DFT results

1. monoclinic (P21/c) HfO2 with Y on 6.25% of the cation sites and compensating vacancies on 1.56% of the O sites, clamped to the polar phase's (001) plane at -2% biaxial strain, in its own lowest orientation, one quasi-random Hf30Y2O63 cell: r2SCAN+rVV10 (remark: not checked against measurements) ΔE vs. polar Pca21 film -22.3 meV per formula unit
2. Ba-doped monoclinic Hf0.5Zr0.5O2 (P21/c) with Ba on 3.12% of cation sites and charge-compensating vacancies on 1.56% of O sites, on a (001) polar-phase template at -3% epitaxial strain, in its own energetically favored orientation, one Zr16Hf15BaO63 quasirandom configuration: PBEsol (remark: not checked against measurements) ΔE vs. polar Pca21 film -29.7 meV per formula unit
3. scandium-doped o-HfO2 (Pbcn), dopant content 6.25% of cation sites, compensating oxygen-vacancy content 1.56% of oxygen sites, on a (001) polar-phase template at -2% epitaxial strain, in its own energetically favored orientation, one Hf30Sc2O63 quasirandom configuration: r2SCAN+rVV10 (remark: not checked against measurements) ΔE vs. polar Pca21 film 50.2 meV per formula unit
4. ZrO2 (polar orthorhombic, No. 29) doped with Y and Nb on 6.25% and 6.25% of the cation sites respectively, on a (001) polar-phase template at +2% epitaxial strain, in its own energetically favored orientation, one Zr28Y2Nb2O64 quasirandom configuration: r2SCAN (remark: not checked against measurements) ΔE vs. polar Pca21 film -10.5 meV per formula unit
5. polar orthorhombic (Pca21) Hf0.5Zr0.5O2 with Al on 6.25% of the cation sites and compensating vacancies on 1.56% of the O sites, clamped to the polar phase's (001) plane at +1% biaxial strain, in its own lowest orientation, one quasi-random Hf15Zr15Al2O63 cell: PBEsol (remark: not checked against measurements) ΔE vs. polar Pca21 film -4.7 meV per formula unit
6. polar orthorhombic (Pca21) ZrO2 with La on 6.25% of the cation sites and compensating vacancies on 1.56% of the O sites, clamped to the polar phase's (001) plane at 0% biaxial strain, in its own lowest orientation, one quasi-random Zr30La2O63 cell: r2SCAN (remark: not checked against measurements) ΔE vs. polar Pca21 film 0.0 meV per formula unit
7. polar orthorhombic (Pca21) Hf0.5Zr0.5O2 with Y on 6.25% of the cation sites and Ta on 6.25% of the cation sites, clamped to the polar phase's (001) plane at +2% biaxial strain, in its own lowest orientation, one quasi-random Hf14Zr14Y2Ta2O64 cell: r2SCAN+rVV10 (remark: not checked against measurements) ΔE vs. polar Pca21 film -11.7 meV per formula unit
8. polar o-HfO2 with 12.5% of the cations replaced by Ce, on a (001) polar-phase template at -2% epitaxial strain, in its own energetically favored orientation, one Hf28Ce4O64 quasirandom configuration: LDA (remark: not checked against measurements) ΔE vs. polar Pca21 film -24.9 meV per formula unit
9. antipolar orthorhombic (Pbca) HfO2 with Gd on 6.25% of the cation sites and compensating vacancies on 1.56% of the O sites, clamped to the polar phase's (111) plane at 0% biaxial strain, in its own lowest orientation, one quasi-random Hf30Gd2O63 cell: HSE06 on r2SCAN+rVV10 geometries (remark: not checked against measurements) ΔE vs. polar Pca21 film -10.9 meV per formula unit
10. ZrO2 (polar orthorhombic, No. 29) doped with La and Ta on 6.25% and 6.25% of the cation sites respectively, on a (001) polar-phase template at 0% epitaxial strain, in its own energetically favored orientation, one Zr28La2Ta2O64 quasirandom configuration: LDA (remark: not checked against measurements) ΔE vs. polar Pca21 film 0.0 meV per formula unit
11. indium-doped tetragonal HfO2 (space group P42/nmc) with In on 6.25% of its cation sites and compensating vacancies on 1.56% of its O sites, on a (111) polar-phase template at -2% epitaxial strain, in its own energetically favored orientation, one Hf30In2O63 quasirandom configuration: r2SCAN (remark: the same calculation in r2SCAN+rVV10 missed its lab check; the tetragonal cell is distorted, and is tetragonal only on average) ΔE vs. polar Pca21 film 9.6 meV per formula unit
12. gadolinium-doped tetragonal ZrO2 (space group P42/nmc) with Gd on 12.5% of its cation sites and compensating vacancies on 3.12% of its O sites, on a (001) polar-phase template at 0% epitaxial strain, in its own energetically favored orientation, one Zr28Gd4O62 quasirandom configuration: LDA (remark: the same calculation in r2SCAN+rVV10 missed its lab check; a more distorted form of the stress-free polar phase is lower; the tetragonal cell is distorted, and is tetragonal only on average) ΔE vs. polar Pca21 film -43.3 meV per formula unit
13. P21/c-ZrO2, epitaxial constraint: polar phase (011), biaxial strain -2%, orientation chosen by lowest energy for this phase: r2SCAN (remark: not checked against measurements) ΔE vs. polar Pca21 film -48.4 meV per formula unit
14. Mg-doped monoclinic HfO2 (P21/c) with Mg on 6.25% of cation sites and charge-compensating vacancies on 3.12% of O sites, on a (111) polar-phase template at +2% epitaxial strain, in its own energetically favored orientation, one Hf30Mg2O62 quasirandom configuration: PBEsol (remark: not checked against measurements) ΔE vs. polar Pca21 film -7.7 meV per formula unit
15. strontium-doped tetragonal Hf0.5Zr0.5O2 (space group P42/nmc) with Sr on 3.12% of its cation sites and compensating vacancies on 1.56% of its O sites, on a (111) polar-phase template at 0% epitaxial strain, in its own energetically favored orientation, one Zr16Hf15SrO63 quasirandom configuration: LDA (remark: the same calculation in r2SCAN+rVV10 missed its lab check) ΔE vs. polar Pca21 film 25.8 meV per formula unit
16. Ti-doped t-ZrO2 (P42/nmc, 12.5% Ti on cation sites), on a (001) polar-phase template at -2% epitaxial strain, in its own energetically favored orientation, one Zr28Ti4O64 quasirandom configuration: r2SCAN (remark: the same calculation in r2SCAN+rVV10 missed its lab check) ΔE vs. polar Pca21 film 12.5 meV per formula unit
17. monoclinic (P21/c) Hf0.5Zr0.5O2 with Mg on 6.25% of the cation sites and compensating vacancies on 3.12% of the O sites, clamped to the polar phase's (001) plane at -2% biaxial strain, in its own lowest orientation, one quasi-random Hf15Zr15Mg2O62 cell: r2SCAN (remark: not checked against measurements) ΔE vs. polar Pca21 film -44.1 meV per formula unit
18. vacancy-compensated Sc-doped HfO2 in the antipolar Pbca structure, 12.5% Sc on cation sites, 3.12% V_O on O sites, on a (001) polar-phase template at +2% epitaxial strain, in its own energetically favored orientation, one Hf28Sc4O62 quasirandom configuration: LDA (remark: not checked against measurements) ΔE vs. polar Pca21 film -19.4 meV per formula unit
19. non-polar orthorhombic (Pbcn) Hf0.5Zr0.5O2, clamped to the polar phase's (101) plane at +2% biaxial strain, in its own lowest orientation, one quasi-random Hf16Zr16O64 cell: PBEsol (remark: not checked against measurements) ΔE vs. polar Pca21 film 67.1 meV per formula unit
20. vacancy-compensated La-doped Hf0.5Zr0.5O2 in the antipolar Pbca structure, 12.5% La on cation sites, 3.12% V_O on O sites, on a (111) polar-phase template at 0% epitaxial strain, in its own energetically favored orientation, one Hf14Zr14La4O62 quasirandom configuration: LDA (remark: not checked against measurements) ΔE vs. polar Pca21 film -1.1 meV per formula unit
21. gallium-doped ZrO2 in the polar Pca2_1 phase, Ga on 6.25% of cation sites with compensating V_O on 1.56% of O sites, on a (111) polar-phase template at -1% epitaxial strain, in its own energetically favored orientation, one Zr30Ga2O63 quasirandom configuration: r2SCAN+rVV10 (remark: not checked against measurements; the polar phase is strongly distorted; the best-oriented polar phase is strongly distorted) ΔE vs. polar Pca21 film 0.0 meV per formula unit